First-principles data

PtSrGe3 [I4mm] (-4.5% biaxial strain in (001), no Poisson relaxation) was studied in rSCAN, where its DOS within ~0.2 eV of EF equals 0.269 states/eV per atom.

RhPd2Fe [I-4m2] was studied in DFT-HSE06, where its net spin moment equals 1.29 μ_B/atom.

Within DFT-PBEsol, InCuCoSb [P2/m] is found to have a cell volume per atom of 17.2 A^3/atom.

Within DFT-r2SCAN, Sn2GeSiO8 [I-4] is found to have a formation energy per atom of -2.02 eV/atom.

Cu3Ni4 [I4/mmm] was studied in MACE-MPA-0 (machine-learned potential), where its formation energy per atom equals 0.01 eV/atom.

BiAg6Au2 [Immm] ([100], [001] shear strain component = +0.75%) was studied in DFT-PBEsol, where its energy difference ΔE with respect to the unstrained lattice equals 0.148 meV atom⁻¹ and its shear stress τ equals 0.344 GPa.

Mo2V5Ti [I4/mmm] was studied in MACE-MPA-0 (machine-learned potential), where its cell volume per atom equals 14.3 A^3/atom.

Within DFT-r2SCAN, PtRh5Fe2 [I4/mmm] (+3% biaxial strain in (001), no Poisson relaxation) is found to have a mean nearest-neighbour (NN) spacing of 2.725 Å, a smallest first-neighbour distance of rhodium of 2.725 Å and a longest Rh–neighbour distance in the first coordination sphere of 2.768 Å.

Within TM, Fe2Mn4GeSi [P-4m2] (-1.2% biaxial strain parallel to (001)) (remark: doubtful) is found to have a net spin moment of 0.50 μ_B/atom.

B4PAsSb2 [Pmm2] was studied in TM (remark: doubtful: the gap is so narrow that the bands may be inverted), where its directional harmonic mean hole mass ⟨1/mh*⟩⁻¹ equals 0.235 m_e.

chalcopyrite CuBSe2 was studied in GW (G0W0 from HSE06), where its energy at which optical absorption first reaches 10 per micrometre equals 3.362 eV, its reflectivity at 589 nm equals 25.68 %, its n(589 nm) equals 3.054, its k (589 nm) equals 0.000, its n(193 nm) equals 2.622 and its k (193 nm) equals 1.150.

Within DFT-r2SCAN, Pb4Sn2Se5Te [P3m1] (+1.2% shear strain between [1-100] and [11-20]) (remark: doubtful: the gap is so narrow that the bands may be crossed or inverted) is found to have a theoretical bandgap of 0.14 eV.

hexagonal-diamond Ge [P6_3/mmc] ([0001], [1-100] shear strain component = +1.5%) was studied in DFT-HSE06, where its theoretical Eg^dir equals 0.330 eV.

cubic NbKO3 (at p = 16 GPa) was studied in HSE06+BSE, where its n at 589 nm including e–h interaction equals 2.529. In the lab, NbKO3 (Amm2) at ambient pressure shows a refractive index of 2.3.

Ni3IrV3Si5 [R3m] was studied in MACE-MPA-0 (machine-learned potential), where its Voigt–Reuss–Hill shear modulus equals 35.35 GPa, its E_VRH equals 97.46 GPa, its c11 equals 170.0 GPa, its c12 equals 100.3 GPa, its c13 equals 120.2 GPa and its c33 equals 189.8 GPa.

Within r2SCAN+rVV10, SnZnMgO4 [Cm] (remark: doubtful: it includes the strain energy of another functional's geometry) is found to have a formation energy per atom of -2.18 eV/atom.

tetragonal WO3 [P4/ncc] (+0.75% uniaxial strain along [001]) was studied in DFT-HSE06, where its theoretical Eg^dir equals 2.201 eV and its median energy of optical transitions equals 5.921 eV. Measurements on unstrained WO3 (P21/c) find a smallest direct gap of 3.5 eV (direct optical gap, photoelectrochemical).

CrAs2 [Pnn2] was studied in mBJ, where its highest spin moment of any atom equals 2.361 Bohr magnetons.

Bi4Zn2Sr2CaBa [Cm] (-1.5% biaxial strain parallel to (001)) was studied in PET-OMat-S (machine-learned potential), where its energy difference ΔE with respect to the unstrained lattice equals 2.741 meV atom⁻¹ and its mean in-plane stress σ∥ (positive = tensile) equals -0.859 GPa.

Within mBEEF, Nb5Ga2C3 [R-3m] is found to have a DOS within ~0.2 eV of EF of 0.320 states/eV per atom.

PtPd2Cu9 [I4/mmm] (I4/mmm order with 67% unlike pairs) was studied in MACE-MPA-0 (machine-learned potential), where its shear sound speed (polycrystalline) equals 2.340 km s⁻¹ and its θD from the mean sound velocity equals 332.6 K.

Ni4CoFe3 [C2/m] was studied in MACE-MPA-0 (machine-learned potential), where its K0 equals 192 GPa.

Within LDA+SOC, Sn2ZrSe5Te [P3m1] (on the lattice of Sn2TiSe5Te) is found to have a DOS within ~0.2 eV of EF of 0.182 states/eV per atom.

Within DFT-PBEsol, GaHf2N [P6_3/mmc] is found to have a DOS within ~0.2 eV of EF of 0.290 states/eV per atom, a Voigt–Reuss–Hill shear modulus of 108.3 GPa, an E_VRH of 268.5 GPa, a c11 of 310.3 GPa, a c12 of 94.12 GPa and a c13 of 115.1 GPa.

C2H7N3O2 [P-1] (at 4 GPa) was studied in rVV10 (remark: without LO-TO splitting), where its highest-frequency Γ mode without LO–TO splitting equals 3189 cm^-1.

Within DFT-PBEsol, Ta2TiSi3C6 [P3m1] (+3% biaxial strain in the (11-20) plane, other dimensions held) (remark: doubtful: the average over energy may be far from the value at the Fermi level itself, and can even change the other way) is found to have a DOS within ~0.4 eV of EF of 0.317 states/eV per atom.

TiHfSi2C4 [P3m1] was studied in DFT-PBEsol, where its cell volume per atom equals 12.3 A^3/atom.

Within TASK, Ge4Sn2STe5 [P3m1] is found to have a theoretical bandgap of 0.31 eV.

Bi2Cu4CoPt5 [Cm] was studied in DFT-PBEsol, where its mean first-shell distance at the Pt site equals 2.763 Å.

Within rev-vdW-DF2, Pb5Se2I6 [C2/m] is found to have an electron effective mass of 0.46 m_e.

FeSc2Mg [P4/mmm] (+2% biaxial strain in (001), no Poisson relaxation) was studied in DFT-r2SCAN, where its mean nearest-neighbour (NN) spacing equals 2.837 Å, its smallest first-neighbour distance of scandium equals 2.711 Å and its longest Sc–neighbour distance in the first coordination sphere equals 3.308 Å.

Within PET-OMAD-S (machine-learned potential), AuSb3O6 [P2/m] is found to have a cell volume per atom of 14.9 A^3/atom.